Simulation summary

the reaction ScBr3* + Al* → ScBr2* + AlBr* on Al/Sc-terminated Al3Sc(111) precovered with 16.4 Al per nm², 1.16 nm² cell
functional: rev-vdW-DF2
remark: the surface itself rearranges; the layer rearranges into a lower form than its reference
Sc-Br separation at the saddle point for the dissociating bond: 4.46 Å
Br-Al separation at the saddle point for the nascent bond: 2.94 Å
rigid-slab imaginary frequency at the first-order saddle point, given as a positive number: 45 cm^-1
net charge on the adsorbate at the saddle point (Bader partitioning): -0.56 e
ZPE correction to Ea,fwd: 0.00 eV